* RhAuZn2 (Pmmm): r²SCAN theoretical density 12.43 g/cm³, formation energy with respect to competing phases 23 meV/atom, atomisation energy per atom 3.33 eV atom⁻¹, N(EF) 0.28 per eV per atom
* Cs2ZnO2 (Ibam): r²SCAN theoretical density 5.32 g/cm³, atomisation energy per atom 3.10 eV atom⁻¹
* CsBaScGe2O7 (P2_1/m): r²SCAN theoretical density 5.12 g/cm³, formation energy with respect to competing phases 0 meV/atom, atomisation energy per atom 5.43 eV atom⁻¹
* Sc5C2O3 (I4/mmm): r²SCAN theoretical density 4.21 g/cm³, formation energy with respect to competing phases 22 meV/atom, atomisation energy per atom 6.73 eV atom⁻¹, N(EF) 0.19 per eV per atom
* delafossite AgInO2: r2SCAN+rVV10 theoretical density 7.25 g/cm³, formation energy with respect to competing phases -21 meV/atom, atomisation energy per atom 4.15 eV atom⁻¹
* Hf2Pd (I4/mmm): r2SCAN+rVV10 theoretical density 13.47 g/cm³, formation energy with respect to competing phases -62 meV/atom, atomisation energy per atom 6.46 eV atom⁻¹, N(EF) 0.56 per eV per atom
* AgSe (Fm-3m): r²SCAN theoretical density 7.56 g/cm³, atomisation energy per atom 2.76 eV atom⁻¹, N(EF) 0.529 per eV per atom
* naquite (FeSi): r²SCAN theoretical density 6.35 g/cm³, atomisation energy per atom 4.94 eV atom⁻¹, N(EF) 0.327 per eV per atom [experiment: density = 6.1 g/cm³]